First-principles data

DFT-r2SCAN predicts that C on As's site next to Te on As's site in zinc-blende AlAs (F-43m) (charge 0) (remark: such values missed their lab check, which had only other elements; one k-point can split like atoms by about 0.3 eV) has an initial-state Al 2p BE shift vs. pristine bulk (one atom, 1.4 Å from defect center) of 0.15 eV, an initial-state Al 2p core-level shift (CLS) in binding energy vs. pristine bulk, mean over 2 atoms 2.8 Å from the defect centre of -0.06 eV, an initial-state Al 2p core-level shift (CLS) in binding energy vs. pristine bulk, mean over 2 atoms 3.4 Å from the defect centre of 0.23 eV, an initial-state Al 2p BE shift vs. pristine bulk (one atom, 3.8 Å from defect center) of -0.14 eV, an initial-state Al 2p BE shift vs. pristine bulk (one atom, 4.5 Å from defect center) of 0.34 eV and an initial-state Al 2p core-level shift (CLS) in binding energy vs. pristine bulk, mean over 2 atoms 6.4 Å from the defect centre of -0.14 eV. DFT-r2SCAN gives Mg on Al's site next to Si on Al's site in wurtzite AlN (P63mc) (charge 0) (remark: such values missed their lab check, which had only other elements) an initial-state Al 2p BE shift vs. pristine bulk (one atom, 2.6 Å from defect center) of 0.07 eV, an initial-state ΔE$_{B}$(Al 2p), defective minus perfect crystal, for a single atom 3.4 Å from the defect centre (lower signed value of 2 site types there) of -0.22 eV, an Al 2p BE(defective) − BE(pristine), initial state only, single atom, higher-valued of 2 kinds of site at 3.4 Å from the defect centre of 0.24 eV, a mean Al 2p BE shift vs. defect-free bulk in the initial-state approximation (2 atoms 4.1 Å from the defect centre, lower-valued of 2 groups at this distance) of -0.27 eV and an initial-state Al 2p core-level binding energy shift relative to the pristine crystal, averaged over 3 atoms at 4.1 Å from the defect center (higher value of 2 inequivalent site types at that distance) of 0.26 eV.